When a (10-10)-oriented scandium(III) sulfide surface in R-3c (5.5 Å slab) is calculated with HSE06, the calculated band gap is 2.88 eV. In experiments on bulk Sc2S3 (Fddd), the band gap is 2.8 eV.
When a (110)-oriented Cl1 Cs5 F4 surface in C2/m (8.1 Å slab) is calculated with LDA, the calculated band gap is 4.04 eV.
We ran HSE06 on a (001)-oriented As1 Ca1 Zn1 surface in C2/m (12.7 Å slab) and found that its calculated band gap is 0.99 eV.
When Co1 Cu3 Ni2 in Pm is calculated with PBEsol+DMFT, the calculated band gap is 0.00 eV.
We ran HSE06 on ZrNi2Al5 in I4/mmm and found that its calculated band gap is 0.00 eV.
We ran HSE06 on a (110)-oriented ordered NaCl0.8Br0.2 surface in C2/m (15.1 Å slab) and found that its calculated band gap is 5.57 eV.
When a (110)-oriented Co3 Fe1 Ni2 surface in C2/m (9.6 Å slab) is calculated with HSE12s, the calculated band gap is 0.00 eV.
When a (110)-oriented F6 Na1 Rb2 Ru1 surface in Fm-3m (6.0 Å slab) is calculated with PBEsol+DMFT, the calculated band gap is 1.25 eV.
When Hf4 Rh5 Sc1 in P4/mmm is calculated with HISS, the calculated band gap is 0.00 eV.
When Ba2 Se3 Sr2 Te1 in I4/mmm is calculated with DD-r2SCANH, the calculated band gap is 3.19 eV.
When Sn2S2SeTe in Pm is calculated with HSE12, the calculated band gap is 0.65 eV.
We ran HSE06 on Al3 Co1 Ti4 in Cm and found that its calculated band gap is 0.00 eV.
When Ta2 W1 in Cmcm is calculated with HSE06, the calculated band gap is 0.00 eV.
When a (10-10)-oriented 2H delafossite silver aluminate surface (12.5 Å slab) is calculated with HISS, the calculated band gap is 3.22 eV. In the lab, bulk AgAlO2 (orthorhombic β, Pna21) shows a band gap of 2.95 eV.
We ran HSE06 on a (100)-oriented Ir1 Pt1 Si2 Y1 surface in P4/nmm (8.2 Å slab) and found that its calculated band gap is 0.00 eV.
When C6 Nb5 Ta2 Ti1 in Amm2 is calculated with HSE06, the calculated band gap is 0.00 eV.